Calculated properties

At the MGGAC level, the (100) surface of SrRuSi3 (I4mm) (4.2 Å film) shows a workfunction of 3.73 eV.

According to vdW-DF-cx, the TiV₂Ru(110) surface (#216) (10.6 Å slab) has a workfunction of 4.58 eV.

According to WC, the Ta₃Al₂C(001) surface (#213) (5.3 Å slab) has a workfunction of 3.97 eV.

At the DFT (r2SCAN) level, the IrAgGe₂(100) surface (#31) (7.4 Å slab) shows a workfunction of 4.27 eV.

According to HISS, the scandium digermanide(001) surface (#63) (7.6 Å slab) has a workfunction of 4.24 eV.

According to r2SCAN+SOC, the (100) surface of SrAuP (I-4m2) (6.4 Å film) has a workfunction of 3.48 eV.

At the optB88-vdW level, the RuIr₄(110) surface (#87) (12.8 Å slab) shows a workfunction of 5.18 eV.

According to SG4, a Si atom occupying a C lattice site in a sheet of Nb₂CSe₂ (1-in-9 replacement) has a workfunction of 4.94 eV.

At the optB88-vdW level, the (0001) surface of AuAl (P63/mcm) (7.1 Å film) shows a workfunction of 4.83 eV.

According to r2SCAN+SOC, the TiNb₂(100) surface (#139) (11.4 Å slab) has a workfunction of 3.56 eV.

At the WC level, the Ni₃AgSn₃(010) surface (#8) (8.2 Å slab) shows a workfunction of 4.29 eV.

According to DFT (r2SCAN), the strontium digermanide(112̄0) surface (#166) (4.1 Å slab) has a workfunction of 3.21 eV.

At the DFT (r2SCAN) level, a thin film exposing the (101) face of Pd₄Ag₃ (thickness ≈ 8 Å, indexed as {771} in the underlying cubic cell, Mg substituted for the outermost Ag) shows a workfunction of 4.23 eV.

According to hybrid DFT (HSE06), the (10-10) surface of PdNi5 (P-62m) (15.1 Å film) (remark: doubtful) has a workfunction of 4.16 eV.

According to DFT (r2SCAN), a thin film exposing the (100) face of Pd₈Au₃ (film thickness ~8 Å, {510}-oriented with respect to the parent cubic axes) has a workfunction of 5.00 eV.

According to BEEF-vdW, the Ti₃TaNb(110) surface (#12) (6.4 Å slab) has a workfunction of 3.76 eV.